Calculated properties

quartz (silicon(IV) oxide) [P3_221], B atom occupying a Si lattice site adjacent to interstitial Cu, charge -1, spin 1/2, about C2 symmetry, nucleus: O with 2 Si at 1.61 to 1.62 Å, 4.61 Å from the atom with the most spin, mean of 2 alike by r²SCAN on HSE06 geometries (remark: this charge is never the stable one; in a test radical the isotropic part was over 25% off the all-electron value) -> Fermi contact hyperfine coupling a_iso of ¹⁷O -5.16 MHz, ¹⁷O anisotropic HFCC A_aniso (A∥ = A_iso + 2A_aniso) -1.28 MHz
monoclinic hafnium(IV) oxide, S atom occupying an O lattice site, charge +3, spin 1/2, on the O site with 3 Hf at a mean 2.08 Å, about C1 symmetry, nucleus: O with 1 S at 1.70 Å and 3 Hf at 2.21 to 2.33 Å, 1.7 Å from the atom with the most spin by DD-PBE0 on HSE06 geometries (remark: this charge is never the stable one) -> Fermi contact hyperfine coupling a_iso of ¹⁷O -21.6 MHz, ¹⁷O anisotropic HFCC A_aniso (A∥ = A_iso + 2A_aniso) -25.1 MHz, ¹⁷O NQCC -7.39 MHz, integrated spin magnetization in the atom's Voronoi volume 0.137 electrons